formula; symmetry; method; result; experimental value
B1 Sb1; P-6m2, hexagonal; rev-vdW-DF2; "density ρ 4.803 g cm⁻³; average nearest-neighbor distance 2.156 Å; lattice constant a 3.735 Å; c lattice constant 7.587 Å; avg. NN distance at the Sb site (3 neighbors) 2.156 Å"; -
In2 Pt1; Fm-3m, cubic; r²SCAN; "density ρ 10.71 g cm⁻³; average nearest-neighbor distance 2.776 Å; lattice constant a 6.411 Å; avg. NN distance at the In site (4 neighbors) 2.776 Å"; density 10.94 g/cm³ (damiaoite, given as specific gravity), a = 6.36 Å (CaF2 type)